Co<sub>7</sub>Ge<sub>2</sub>Si<sub>2</sub> in P-6m2, neutral Co-site vacancy (V<sub>Co</sub>) (next to 5 Co, 3 Ge and 3 Si), 33-atom host supercell by PBEsol → density of states within about 0.4 eV of the Fermi level 1.087 states/eV per atom, spin polarisation near the Fermi level -17.10 %, largest spin moment on one atom 1.190 μB
Ca<sub>2</sub>MgPt<sub>4</sub>Al<sub>3</sub> in P-4m2, Zn on the Mg site (Zn<sub>Mg</sub>), on 1 of 4 sublattice sites by r2SCAN+D3(BJ)-ATM+SOC → density of states within about 0.4 eV of the Fermi level 0.387 states/eV per atom
Zr2AgIn in I4/mmm, Pb substituting for In, 1 in 8 by mBEEF → density of states within about 0.4 eV of the Fermi level 0.912 states/eV per atom
Nb<sub>3</sub>Cr<sub>3</sub>C in Fd-3m, Ti on the Nb site (Ti<sub>Nb</sub>), on 1 of 12 sublattice sites by HSE06 (remark: doubtful: the average over energy may be far from the value at the Fermi level itself, and can even change the other way) → density of states within about 0.4 eV of the Fermi level 0.382 states/eV per atom
Y<sub>3</sub>NiIn<sub>3</sub>Si<sub>2</sub> in P31m, neutral antisite Ni on the In sublattice (Ni<sub>In</sub>), 27-atom host supercell by PBEsol → density of states within about 0.4 eV of the Fermi level 0.456 states/eV per atom
TiNbCo<sub>6</sub> in Fm-3m by AM05 → density of states within about 0.4 eV of the Fermi level 1.308 states/eV per atom
BaRhAl<sub>6</sub> in P4/mmm, neutral Ba-site vacancy (V<sub>Ba</sub>), 32-atom host supercell by SCAN+rVV10 → density of states within about 0.4 eV of the Fermi level 0.402 states/eV per atom
Y2PtN2 in I4/mmm, C substituting for N, 1 in 10 by r²SCAN → density of states within about 0.4 eV of the Fermi level 0.234 states/eV per atom
ZrNb<sub>2</sub>VN<sub>4</sub> in Pmm2, Ti on the Nb site (Ti<sub>Nb</sub>) (site 1 of 2), on 1 of 8 sublattice sites by HSE06 → density of states within about 0.4 eV of the Fermi level 0.307 states/eV per atom
EuZn<sub>2</sub>Sb<sub>2</sub> in P-3m1, Cu on the Zn site (Cu<sub>Zn</sub>), 1 in every 12, with -2% equibiaxial strain parallel to (0001) in the ordered crystal's frame by PBEsol → density of states within about 0.4 eV of the Fermi level 1.425 states/eV per atom, spin polarisation near the Fermi level 95.51 %, net spin moment of the cell 41.13 μB, largest spin moment on one atom 6.761 μB
ordered Mo<sub>0.5</sub>W<sub>0.5</sub>Au<sub>2</sub> in Amm2 by mBEEF → density of states within about 0.4 eV of the Fermi level 0.757 states/eV per atom
TiMo<sub>3</sub>S<sub>2</sub>Te<sub>6</sub> in P3m1, neutral antisite Mo on the Te sublattice (Mo<sub>Te</sub>) (site 4 of 6), 36-atom host supercell by r2SCAN+rVV10 → density of states within about 0.4 eV of the Fermi level 0.412 states/eV per atom
La<sub>4</sub>Pd<sub>2</sub>Ag<sub>5</sub> in P-1, neutral Ag-site vacancy (V<sub>Ag</sub>) (site 3 of 3), 33-atom host supercell by rev-vdW-DF2 → density of states within about 0.4 eV of the Fermi level 0.697 states/eV per atom
V<sub>2</sub>PdCu in P4/mmm by SCAN+rVV10 → density of states within about 0.4 eV of the Fermi level 0.908 states/eV per atom
Ru3Co6Cu5 in P3m1 by PBEsol (remark: doubtful) → density of states within about 0.4 eV of the Fermi level 0.945 states/eV per atom, spin polarisation near the Fermi level -25.85 %, shear modulus (Hill average) 91.04 GPa, Young's modulus (Hill average) 240.8 GPa, elastic constant C11 377.5 GPa, elastic constant C12 190.4 GPa
PdAu<sub>2</sub>In in I-4m2, neutral antisite Pd on the In sublattice (Pd<sub>In</sub>), 32-atom host supercell by HSE12s → density of states within about 0.4 eV of the Fermi level 0.280 states/eV per atom
HfV in Pm-3m by HSE06 → density of states within about 0.4 eV of the Fermi level 0.393 states/eV per atom, spin polarisation near the Fermi level -81.46 %, largest spin moment on one atom 2.339 μB
Y<sub>2</sub>Pt<sub>4</sub>NiGa<sub>3</sub> in C222 by HSE06 → density of states within about 0.4 eV of the Fermi level 0.385 states/eV per atom
Ta<sub>5</sub>Al<sub>3</sub> in Fmmm, Sc on the Ta site (Sc<sub>Ta</sub>) (14-fold site), on 1 of 20 sublattice sites by PBEsol → density of states within about 0.4 eV of the Fermi level 0.528 states/eV per atom
Zr<sub>5</sub>NbC<sub>6</sub> in C2/m by PBEsol → density of states within about 0.4 eV of the Fermi level 0.209 states/eV per atom, shear modulus (Hill average) 185.8 GPa, Young's modulus (Hill average) 446.9 GPa, Poisson's ratio (Hill average) 0.203, longitudinal speed of sound in a polycrystal 8.477 km/s, transverse speed of sound in a polycrystal 5.176 km/s
RuPt<sub>2</sub>Ni<sub>2</sub>Al<sub>5</sub> in P4mm, Sn on the Al site (Sn<sub>Al</sub>) (site 2 of 5), 4% Sn doping by PBEsol → density of states within about 0.4 eV of the Fermi level 0.377 states/eV per atom
B2 RuAl in Pm-3m, Rh substituting for Ru, 1 in 16 by r²SCAN → density of states within about 0.4 eV of the Fermi level 0.705 states/eV per atom
Y<sub>4</sub>Au<sub>3</sub>Al in Pmm2, neutral Y-site vacancy (V<sub>Y</sub>) (next to 4 Al and 3 Au), 32-atom host supercell by r2SCAN+SOC → density of states within about 0.4 eV of the Fermi level 0.709 states/eV per atom
Ti2NbZn3 in P4/mmm by HSE06 → density of states within about 0.4 eV of the Fermi level 0.587 states/eV per atom
In<sub>3</sub>S<sub>4</sub> in P-1, Se on the S site (Se<sub>S</sub>) (5-fold site), on 1 of 20 sublattice sites by r²SCAN → density of states within about 0.4 eV of the Fermi level 0.184 states/eV per atom
WRh<sub>3</sub> in P6<sub>3</sub>/mmc, Mg on the W site (Mg<sub>W</sub>), on 1 of 6 sublattice sites by r2SCAN+SOC → density of states within about 0.4 eV of the Fermi level 0.682 states/eV per atom
D019 Ti<sub>3</sub>In, Au on the In site (Au<sub>In</sub>), on 1 of 6 sublattice sites by r²SCAN → density of states within about 0.4 eV of the Fermi level 1.191 states/eV per atom
Co<sub>2</sub>FeAl in I4/mmm by PBEsol → density of states within about 0.4 eV of the Fermi level 0.450 states/eV per atom, spin polarisation near the Fermi level -2.59 %, shear modulus (Hill average) 109.6 GPa, Young's modulus (Hill average) 279.9 GPa, elastic constant C11 386.8 GPa, elastic constant C12 73.82 GPa
dysprosium nickel phosphide DyNi2P2 in I4/mmm, no. 139, Y-for-Dy substitution, on 1 of 5 sublattice sites by v2-sregTM → density of states within about 0.4 eV of the Fermi level 0.934 states/eV per atom, spin polarisation near the Fermi level -58.09 %, net spin moment of the cell 18.17 μB, largest spin moment on one atom 4.542 μB
TiNb2As in P1, neutral Nb vacancy (14-fold site), 32-atom cell by mBEEF → density of states within about 0.4 eV of the Fermi level 0.830 states/eV per atom
In<sub>8</sub>GaSi in P1 by HISS → density of states within about 0.4 eV of the Fermi level 0.378 states/eV per atom
CaZnF<sub>5</sub> in C2/c, Hg on the Zn site (Hg<sub>Zn</sub>), on 1 of 4 sublattice sites by N12 → density of states within about 0.4 eV of the Fermi level 0.727 states/eV per atom